DFT results

Q: What does SevenNet-0 (machine-learned potential) give for Rh3Cr [Pm-3m] ([111] axis strained uniaxially by +2.4%)?
A: The energy relative to the unstrained cell is 6.303 meV/atom and the uniaxial stress, positive in tension is 6.061 GPa.

Q: What does GFN1-xTB (tight binding) give for c-TiS2 (under +3.38% shear between [001] and [110])?
A: The energy relative to the unstrained cell is 1.685 meV/atom and the shear stress is 0.853 GPa.

Task: estimate the r²SCAN result for In3Pd2 [P-3m1] ((10-10) plane strained biaxially by -3%) (remark: doubtful).
Answer: energy relative to the unstrained cell 21.77 meV/atom

Q: What does PET-MAD-S 1.6 (machine-learned potential) give for AlTlPo2 [I4/mcm] ((001) plane strained biaxially by +3%)?
A: The energy relative to the unstrained cell is 7.077 meV/atom and the mean in-plane stress, positive in tension is 1.069 GPa.

Q: What does PET-OMAD-S (machine-learned potential) give for CuZn3Au12 [Im-3m] ((001) plane strained biaxially by +2.4%)?
A: The energy relative to the unstrained cell is 5.220 meV/atom and the mean in-plane stress, positive in tension is 2.129 GPa.

Q: What does r²SCAN give for Sn4Ir4MgLi [Pmm2] ((001) plane strained biaxially by -1.5%) (remark: doubtful)?
A: The energy relative to the unstrained cell is 4.623 meV/atom.

Task: estimate the vdW-DF2 result for InCdRbI4Br2 [C2] ((001) plane strained biaxially by -1.5%).
Answer: energy relative to the unstrained cell 1.480 meV/atom and mean in-plane stress, positive in tension -0.347 GPa

Q: What does PET-OMat-S (machine-learned potential) give for La2LiO3H [Immm] (under +1.5% shear between [100] and [010])?
A: The energy relative to the unstrained cell is 0.426 meV/atom and the shear stress is 0.751 GPa.

Task: estimate the SevenNet-l3i5 (machine-learned potential) result for Ga3Ca3Si2SbO14 [P321] ((0001) plane strained biaxially by -1.5%).
Answer: energy relative to the unstrained cell 2.997 meV/atom and mean in-plane stress, positive in tension -2.560 GPa

Task: estimate the r²SCAN result for GeSi5 [P3m1] (-2.4% uniaxial strain along [11-20]).
Answer: energy relative to the unstrained cell 6.897 meV/atom and uniaxial stress, positive in tension -4.506 GPa

Task: estimate the r²SCAN result for Pt5Cu7 [Cm] (+3% biaxial strain in the (001) plane, other dimensions held) (remark: doubtful).
Answer: energy relative to the unstrained cell 27.95 meV/atom

Q: What does rigid-ion Morse (force field) give for Ti3Sr2BaO9 [P4/mmm] ((100) plane strained biaxially by +3%)?
A: The energy relative to the unstrained cell is 14.83 meV/atom and the mean in-plane stress, positive in tension is 6.164 GPa.

Q: What does PET-OMat-S (machine-learned potential) give for NiCoFe2B4 [Amm2] ((010) plane strained biaxially by +0.5%)?
A: The energy relative to the unstrained cell is 0.550 meV/atom and the mean in-plane stress, positive in tension is 2.236 GPa.

Task: estimate the PET-OMat-S (machine-learned potential) result for Cr2Y2C3 [C2/m] ((001) plane strained biaxially by +2%).
Answer: energy relative to the unstrained cell 8.250 meV/atom and mean in-plane stress, positive in tension 4.688 GPa

Q: What does GGA-PBEsol give for pyrochlore In2Si2O7 (under +3.6% shear between [001] and [110])?
A: The energy relative to the unstrained cell is 3.227 meV/atom and the shear stress is 2.995 GPa.

Q: What does GGA-PBEsol give for Y2AuPd3 [P4mm] (+0.5% uniaxial strain along [100])?
A: The energy relative to the unstrained cell is 0.087 meV/atom and the uniaxial stress, positive in tension is 0.306 GPa.